First-principles data

Compound  Case  Method  Result
isolated neutral B–Cr diatomic system  lowest-energy electronic state found  scalar-relativistic r²SCAN  highest occupied orbital energy (0.1 Å apart) -2.51 eV; highest occupied orbital energy (0.125 Å apart) -4.85 eV; highest occupied orbital energy (0.15 Å apart) -4.90 eV; highest occupied orbital energy (0.2 Å apart) -4.96 eV; highest occupied orbital energy (0.25 Å apart) -4.98 eV; highest occupied orbital energy (0.3 Å apart) -4.62 eV
isolated neutral S–Lu diatomic system  lowest-energy electronic state found  scalar-relativistic r²SCAN  highest occupied orbital energy (0.6 Å apart) -5.46 eV; highest occupied orbital energy (0.7 Å apart) -4.22 eV; highest occupied orbital energy (0.8 Å apart) -3.13 eV; highest occupied orbital energy (0.9 Å apart) -4.01 eV; highest occupied orbital energy (1 Å apart) -3.69 eV; highest occupied orbital energy (1.1 Å apart) -3.05 eV
isolated neutral Sr–Sn diatomic system  lowest-energy electronic state found  scalar-relativistic r²SCAN  highest occupied orbital energy (0.3 Å apart) -3.55 eV; highest occupied orbital energy (0.35 Å apart) -3.81 eV; highest occupied orbital energy (0.4 Å apart) -3.66 eV; highest occupied orbital energy (0.45 Å apart) -3.61 eV; highest occupied orbital energy (0.5 Å apart) -3.66 eV; highest occupied orbital energy (0.6 Å apart) -4.21 eV
isolated neutral P–Ca diatomic system  lowest-energy electronic state found  scalar-relativistic r²SCAN  highest occupied orbital energy (0.15 Å apart) -5.08 eV; highest occupied orbital energy (0.2 Å apart) -4.60 eV; highest occupied orbital energy (0.25 Å apart) -4.26 eV; highest occupied orbital energy (0.3 Å apart) -3.59 eV; highest occupied orbital energy (0.35 Å apart) -1.70 eV; highest occupied orbital energy (0.4 Å apart) -1.72 eV
an isolated pair of neutral Zn and Ru atoms  lowest electronic state found  scalar-relativistic r²SCAN  highest occupied orbital energy (1.3 Å apart) -4.79 eV; highest occupied orbital energy (1.4 Å apart) -4.32 eV; highest occupied orbital energy (1.5 Å apart) -4.46 eV; highest occupied orbital energy (1.6 Å apart) -4.13 eV; highest occupied orbital energy (1.8 Å apart) -3.69 eV; highest occupied orbital energy (2 Å apart) -3.44 eV
isolated neutral Be–V diatomic system  lowest-energy electronic state found  scalar-relativistic r²SCAN  highest occupied orbital energy (1.3 Å apart) -4.69 eV; highest occupied orbital energy (1.4 Å apart) -4.24 eV; highest occupied orbital energy (1.5 Å apart) -3.39 eV; highest occupied orbital energy (1.6 Å apart) -3.27 eV; highest occupied orbital energy (1.8 Å apart) -3.09 eV; highest occupied orbital energy (2 Å apart) -4.04 eV
isolated neutral Se–Pb diatomic system  lowest-energy electronic state found  scalar-relativistic r²SCAN  highest occupied orbital energy (0.8 Å apart) -2.50 eV; highest occupied orbital energy (0.9 Å apart) -2.77 eV; highest occupied orbital energy (1 Å apart) -3.09 eV; highest occupied orbital energy (1.1 Å apart) -3.45 eV; highest occupied orbital energy (1.2 Å apart) -3.79 eV; highest occupied orbital energy (1.3 Å apart) -4.10 eV
isolated neutral Zr–Ba diatomic system  lowest-energy electronic state found  scalar-relativistic r²SCAN  highest occupied orbital energy (0.8 Å apart) -3.56 eV; highest occupied orbital energy (0.9 Å apart) -2.93 eV; highest occupied orbital energy (1 Å apart) -3.50 eV; highest occupied orbital energy (1.1 Å apart) -3.65 eV; highest occupied orbital energy (1.2 Å apart) -4.23 eV; highest occupied orbital energy (1.3 Å apart) -3.86 eV
isolated neutral H–Re diatomic system  lowest-energy electronic state found  scalar-relativistic r²SCAN  highest occupied orbital energy (1.3 Å apart) -4.55 eV; highest occupied orbital energy (1.4 Å apart) -4.52 eV
an isolated pair of neutral Mn and Sb atoms  lowest electronic state found  scalar-relativistic r²SCAN  highest occupied orbital energy (2.2 Å apart) -4.27 eV; highest occupied orbital energy (2.4 Å apart) -4.18 eV
isolated neutral K–Cu diatomic system  lowest-energy electronic state found  scalar-relativistic r²SCAN  highest occupied orbital energy (0.5 Å apart) -3.35 eV; highest occupied orbital energy (0.6 Å apart) -2.68 eV; highest occupied orbital energy (0.7 Å apart) -3.46 eV; highest occupied orbital energy (0.8 Å apart) -3.92 eV; highest occupied orbital energy (0.9 Å apart) -3.94 eV; highest occupied orbital energy (1 Å apart) -3.83 eV
an isolated pair of neutral W and Tl atoms  lowest electronic state found  scalar-relativistic r²SCAN  highest occupied orbital energy (1.6 Å apart) -4.25 eV; highest occupied orbital energy (1.8 Å apart) -4.12 eV; highest occupied orbital energy (2 Å apart) -3.87 eV; highest occupied orbital energy (2.2 Å apart) -3.61 eV; highest occupied orbital energy (2.4 Å apart) -4.02 eV; highest occupied orbital energy (2.6 Å apart) -4.02 eV
an isolated pair of neutral Ga and Lu atoms  lowest electronic state found  scalar-relativistic r²SCAN  highest occupied orbital energy (0.35 Å apart) -5.32 eV; highest occupied orbital energy (0.4 Å apart) -6.83 eV; highest occupied orbital energy (0.45 Å apart) -6.90 eV; highest occupied orbital energy (0.5 Å apart) -5.74 eV; highest occupied orbital energy (0.6 Å apart) -4.14 eV; highest occupied orbital energy (0.7 Å apart) -4.49 eV
an isolated pair of neutral Mn atoms  lowest electronic state found  scalar-relativistic r²SCAN  highest occupied orbital energy (1.8 Å apart) -3.01 eV; highest occupied orbital energy (2 Å apart) -3.70 eV; highest occupied orbital energy (2.2 Å apart) -4.02 eV; highest occupied orbital energy (2.4 Å apart) -3.51 eV
an isolated pair of neutral Mn and Zn atoms  lowest electronic state found  scalar-relativistic r²SCAN  highest occupied orbital energy (1.2 Å apart) -3.81 eV; highest occupied orbital energy (1.3 Å apart) -3.78 eV; highest occupied orbital energy (1.4 Å apart) -3.54 eV; highest occupied orbital energy (1.5 Å apart) -3.40 eV; highest occupied orbital energy (1.6 Å apart) -4.10 eV; highest occupied orbital energy (1.8 Å apart) -3.78 eV
an isolated pair of neutral Zr and Tl atoms  lowest electronic state found  scalar-relativistic r²SCAN  highest occupied orbital energy (0.8 Å apart) -3.69 eV; highest occupied orbital energy (0.9 Å apart) -3.64 eV; highest occupied orbital energy (1 Å apart) -3.60 eV; highest occupied orbital energy (1.1 Å apart) -3.54 eV; highest occupied orbital energy (1.2 Å apart) -3.48 eV; highest occupied orbital energy (1.3 Å apart) -3.91 eV